r2SCAN+rVV10 run on adsorbate-free Ru (0001) facet, surface Ru atom (bonded to 9 Ru, and to O of the adsorbate; level with the adsorbate-free surface's top heavy atom) beside intact adsorbed EtCOOH, adsorbed at an areal density of 0.99/nm² finished: shortest Ru-Ru bond distance = 2.60 angstrom, longest Ru-Ru bond distance = 2.73 angstrom, Ru–O bond length to the adsorbate = 2.14 angstrom